Calculated properties

bare Co(0001) surface, reaction Hf(NMe2)4 → C8H23HfN4* + H* (by C-H scission; Hf(NMe2)4 = tetrakis(dimethylamido)hafnium) at a full inhibitor layer of butanethiol (bound by BuSH → C4H9S* + ½ H2; 6.1 per nm²), less one molecule per cell,, 1.47 nm² cell, gas at 10 Pa | transition-state theory on optB88-vdW//r2SCAN+rVV10 (remark: not checked against measurements; a surface atom is drawn up, over an unknown barrier; from a constrained structure, not a true saddle; with estimated vibrations) | Arrhenius activation energy for reaction from the adsorbed state (250 °C) 3.42 eV | log10 of the surface reaction rate constant relative to the adsorbed state, k in s⁻¹, T = 250 °C -23.0 | log10 of the reactive sticking coefficient at 250 °C -35.5
OH-terminated amorphous SiO2 (4.1 OH nm⁻²), reaction O-H* + Ru(tmm)(CO)3 → O-Ru(CO)3(tmm·H)* (Ru(tmm)(CO)3 = tricarbonyl(trimethylenemethane)ruthenium), 1.45 nm² cell, gas at 10 Pa | transition-state theory on r2SCAN+rVV10 (remark: this method missed its lab check on sticking probabilities; one patch of a glass that a learned potential made; the reference surface relaxed to a lower form; the slab has a lower form) | Arrhenius activation energy for reaction from the adsorbed state (250 °C) 0.91 eV | base-10 logarithm of the Arrhenius A factor for reaction from the adsorbed precursor state in s⁻¹ at 250 °C 12.0 | log10 of the surface reaction rate constant relative to the adsorbed state, k in s⁻¹, T = 250 °C 3.2 | common logarithm of the rate coefficient for the reverse process (per second) at 250 °C 1.5 | log10 of the site-normalized forward reaction rate in s⁻¹ at 250 °C, treating the reaction as irreversible -3.1